ilmenite-type CuVO3 [R-3], element: Cu, temperature: 700, vacancies: 2; PET-MAD corrected by r²SCAN, by classical dynamics; log10 of Cu's tracer diffusion coefficient (or its upper limit) at 700 K with 2% of its sites empty, in dynamics under a potential corrected by DFT -6.77 cm²/s; log10 of Cu's ionic conductivity (or its upper limit) at 700 K with 2% of its sites empty, in dynamics under a potential corrected by DFT -1.76 S/cm; activation energy of Cu's diffusion with 2% of its sites empty, in dynamics under a potential corrected by DFT 0.34 eV